Computed values

Task: estimate the B3LYP-D4/C-PCM with no outer waters result for the monoanion [TeO(C2O4)(OH)3]⁻ in water solution (distorted octahedral, singlet, ligand bound by 2 carboxyl O; ligand, in any protonation state: oxalate).
Answer: shortest distance from Te to a coordinated carboxyl O atom 2.099 Å, longest bonded Te–O(carboxy) distance 2.119 Å, bond distance between tellurium and the oxo oxygen 1.837 Å, minimum tellurium–oxygen bond length to an OH ligand 1.960 Å and maximum Te–O bond length to a hydroxide ligand 1.984 Å